crystal  symmetry  theory  σ_abs/V for a small spherical nanoparticle in water at λ = 400–700 nm [μm²/μm³]  σ_abs/V for a small spherical nanoparticle in water at λ = 700–1350 nm [μm²/μm³]
YVSi  P4/nmm, no. 129  r2SCAN  16  5.1
CaNiRh2C  P4/mmm  r2SCAN  18  3.4
Mg₂ZrN₂  P3̄m1, no. 164  r2SCAN+rVV10  27  7.7
LaSc2Ga6  P6/mmm  r2SCAN  14  4.9
CaYPt₂  Pmn2₁, no. 31  r2SCAN  15  6.0
NbGa  Cmcm  r2SCAN  13  4.9
LaRh₂Ge₂  P4/nmm, no. 129  r2SCAN  20  6.1
PdAl₆Si₂  P6̄2m, no. 189  r2SCAN  6.3  2.8
TaSiSe  P4/nmm, no. 129  r2SCAN+rVV10  10  7.4
La₃Cu₂Al₂  Immm, no. 71  r2SCAN  22  5.0
Ag₄Te₂S  C2/m, no. 12  r2SCAN  11  3.6
Sr2PtSn6  Amm2  r2SCAN  21  4.9
Sr₂Ag₃ZnIn₄  P4̄m2, no. 115  r2SCAN  28  4.5
NbCuGe₂  P4/nmm, no. 129  r2SCAN  9.3  3.0
Ag4Sb3Se8  R-3m  r2SCAN+rVV10  7.5  6.3
Rh3PtIn4  I4/mmm  r2SCAN  21  8.0
Rh2CdGa  P4/mmm  r2SCAN  18  6.7
Hf₅In₃  P4/mmm, no. 123  r2SCAN  12  5.1
Y3CuZn3  C2/m  r2SCAN  26  5.7
Au2GeSb  Pmmn  r2SCAN  14  3.0
FeRhPd  I4mm, no. 107  r2SCAN  13  3.2
Ir₂In₃  P3̄m1, no. 164  r2SCAN  23  7.0
BaLaSn  I4/mmm, no. 139  r2SCAN  20  7.9
Sc₅RuCu₄  P4/mmm, no. 123  r2SCAN  22  8.9
UScTc₂  P4/mmm, no. 123  r2SCAN  8.4  3.6
LiY₂Te₃  Immm, no. 71  r2SCAN+rVV10  4.8  16
Nb9Pt4Ga  I4/mcm  r2SCAN  11  3.5
Sr₂AuGa₇  P4̄m2, no. 115  r2SCAN  13  5.9
V₃Mo₃Si₂  Pmm2, no. 25  r2SCAN  8.6  3.1
La₂Ir₄CuAs₃  P4̄m2, no. 115  r2SCAN  13  4.2
LaPt₂In₅  Immm, no. 71  r2SCAN  14  4.1
Ti₃Co₄In  P4/mmm, no. 123  r2SCAN  8.3  3.3